Computed values

When C₆H₆INO in P2₁ is calculated with r²SCAN+D3(BJ), the bulk modulus is 12 GPa.
When MoNb₅C₃N₃ in P3m1 is calculated with PET-OMat-S (machine-learned potential), the bulk modulus is 297 GPa.
When Si₃O₄ in Pbam is calculated with r2SCAN meta-GGA, the bulk modulus is 166 GPa.
We ran MACE-MPA-0 (machine-learned potential) on AgNi₂Sc₃ in P4/mmm and found that its bulk modulus is 94 GPa.